First-principles data

When FeRh₂Ga₃ [P4/mmm, No. 123] (lattice fixed to that of FeRh₂Al₃) is calculated with DFT-PBEsol, the B0 is 229 GPa.

When Ti₂SnHfS₈ [P3m1, No. 156] is calculated with DFT (LDA) (remark: doubtful: the gap is so narrow that the bands may be inverted), the directional harmonic mean hole mass ⟨1/mh*⟩⁻¹ is 0.864 m_0.